We ran r2SCAN meta-GGA on the 10 non-hydroxyl O atoms (those within 4 Å of the defect) at interstitial H (charge +1; as a hydroxyl; nearest metals Zn at 2.4 Å, Ga at 2.5 Å, In at 2.8 Å, In at 2.9 Å and Zn at 2.9 Å) in amorphous InGaZnO4 (remark: not checked against measurements; a learned potential made the glass; includes a lasting rearrangement of the glass; without the cell's charged background, about 0.2 eV higher per unit of positive charge) and found that its average O 1s XPS binding-energy shift (initial-state approximation, referenced to the same atoms without the defect) is 0.08 eV.